{"compound": "gas-phase ion-pair formation e⁻ + WO2(OiPr)2 → WO(OiPr)2⁺ + O⁻ + e⁻", "method": "ωB97M-V//ωB97X-D3(BJ)", "remark": "not checked against measurements", "thermochemical threshold at 0 K [eV]": 12.36}
{"compound": "Mo–Lu pair (neutral atoms, isolated)", "system": "lowest electronic state identified", "method": "scalar-relativistic r2SCAN", "ε_HOMO(R = 1.4 Å) [eV]": -3.52, "ε_HOMO(R = 1.5 Å) [eV]": -3.11, "ε_HOMO(R = 1.6 Å) [eV]": -2.84, "ε_HOMO(R = 1.8 Å) [eV]": -3.71, "ε_HOMO(R = 2 Å) [eV]": -4.07, "ε_HOMO(R = 2.2 Å) [eV]": -3.54}
{"compound": "hydroxylated (101) face of α-cristobalite (SiO2) bearing 4.9 Q³ silanols per nm²", "system": "etch step (*O)2Si(OH)2 + HCOOH(g) → (*O)Si(OCHO)(OH)2 + *OH (HCOOH breaking the Si-O back bond; once the site has reacted with 1 H2O), periodic slab with a lateral area of 1.63 nm²", "method": "RPBE//r2SCAN+rVV10", "remark": "r2SCAN+rVV10 missed its lab check on barriers", "reaction barrier measured from the adsorbed initial state [eV]": 1.53, "TS energy relative to isolated reactants [eV]": 1.19, "Ea (reverse) [eV]": 0.51}
{"compound": "near-interfacial V_O in an amorphous HfO2/In3GaZn2O8 bilayer, both layers amorphous", "system": "at a depth of 0.5 Å in amorphous In3GaZn2O8 from interface 1", "method": "HISS", "remark": "one site in one model; a metastable level in HSE06; the glass itself may hold the carrier; a lower structure may be missing; the same calculation in HSE06 missed its lab check", "+2/+1 trap level above the valence band edge of amorphous In3GaZn2O8 [eV]": 2.98}
{"compound": "aqueous cleavage of the Si-O bond of SiF2-O in the ring SiF2O(SiH2O)2 (a cluster model of strained SiO2) by HF with H3O⁺", "system": "1 M pre-complexed etchant, +3 explicit H2O, associative route", "method": "PBE0-D3(BJ)/SMD//B3LYP-D4", "remark": "this method missed its lab check", "relative Gibbs energy of the pre-reactive complex (25 °C, separated reactants as zero) [kJ mol⁻¹]": 28.9, "ΔG at 25 °C from the separated reactants to the first transition state (Si–F bond formation with hydrogen transfer) [kJ mol⁻¹]": 67.3, "relative Gibbs energy of intermediate 1 (adduct, 25 °C, separated reactants = 0) [kJ mol⁻¹]": 55.1, "G(INT2, adduct) − G(separated reactants) at 25 °C [kJ mol⁻¹]": 41.4, "product-complex free energy at 25 °C, referenced to the free reactants [kJ mol⁻¹]": 15.6}
{"compound": "CHC(O)CHC(C)O adsorbate on Mo(111)", "method": "RPBE//rev-vdW-DF2", "remark": "the same calculation in rev-vdW-DF2 missed its lab check", "formation energy relative to CH4(g), H2O(g) and H2(g) [eV]": 6.11}
{"compound": "amorphous Si3N4 with 4.3×10¹⁴ cm⁻² NH2 and 4.3×10¹⁴ cm⁻² NH", "system": "RuO4 adsorbed on a full inhibitor layer of octylphosphonic acid (bound by OctPO3H2 + NH2* → PC8H18O3* + NH3; 4.3 per nm²), lateral cell area: 1.16 nm²", "method": "transition-state theory on optB88-vdW//r2SCAN+rVV10", "remark": "not checked against measurements; one patch of a glass that a learned potential made; the slab has a lower form; with estimated vibrations", "Arrhenius E_des for intact molecular desorption at 250 °C [eV]": 0.37, "log10 k_des (k_des in s⁻¹) for desorption of the intact molecule at 150 °C": 11.0, "log10 k_des (k_des in s⁻¹) for desorption of the intact molecule at 250 °C": 11.8, "log10 k_des (k_des in s⁻¹) for desorption of the intact molecule at 350 °C": 12.4}
{"compound": "gas-phase dissociation La(SMe)3⁺ → La(SMe)2⁺ + SMe", "method": "ωB97M-V//ωB97X-D3(BJ)", "remark": "not checked against measurements", "dissociation energy at 0 K [eV]": 1.34}
{"compound": "a-InGaZnO (In:Ga:Zn = 4:2:3)", "system": "O atom (bonded to 1 In and 2 Ga; 3.05 Å from the defect) at an O vacancy (charge 0; the missing O was bonded to 2 In and 2 Zn; nearest metals In at 1.7 Å, In at 2.2 Å, Zn at 2.2 Å, Zn at 2.6 Å and In at 3.4 Å)", "method": "DFT-r2SCAN", "remark": "such values missed their lab check; a learned potential made the glass", "¹⁷O quadrupolar coupling constant C_Q [MHz]": 5.59, "η (EFG)": 0.81}
{"compound": "HfZrO4", "space_group": "Pc", "system": "C on O's site next to a vacancy of O, polar orthorhombic phase, Hf and Zr in alternate (001) planes, charge +1, spin 1/2, on the O site with 2 Hf and 2 Zr at a mean 2.19 Å and the O site with 2 Hf and 2 Zr at a mean 2.19 Å, about C1 symmetry, nucleus: Zr with 6 O at 2.06 to 2.37 Å and 1 C at 2.45 Å, 2.45 Å from the atom with the most spin", "method": "DD-PBE0 on HSE06 geometries", "remark": "this charge is never the stable one; the isotropic part lacks core polarization", "axial hyperfine parameter b of ⁹¹Zr (defined by A∥ = a + 2b) [MHz]": -7.92}
{"compound": "the gas-phase dissociative ionization e⁻ + HfF2(NMe2)2 → HfF2(NMe2)⁺ + NMe2 + 2 e⁻", "method": "B2GP-PLYP-D3(BJ)//ωB97X-D3(BJ)", "remark": "not checked against measurements", "thermochemical threshold at 0 K [eV]": 10.91}
{"compound": "GaN", "system": "Ge substituting for N, total magnetic moment 2 μB for q = +1 and 1 μB for q = 0", "method": "DFT-HSE06", "remark": "such values missed their lab check", "Franck–Condon energy EFC in final charge state +1, from the ground-state geometry of initial charge state 0 [eV]": 0.52, "Huang–Rhys factor S for relaxation in charge state +1 from the geometry of charge state 0": 13, "effective phonon frequency ħΩ for charge state +1 in the +1/0 configuration coordinate diagram [meV]": 34, "Franck–Condon energy EFC in final charge state 0, from the ground-state geometry of initial charge state +1 [eV]": 0.56, "Huang–Rhys factor S for relaxation in charge state 0 from the geometry of charge state +1": 13, "effective phonon frequency ħΩ for charge state 0 in the +1/0 configuration coordinate diagram [meV]": 37}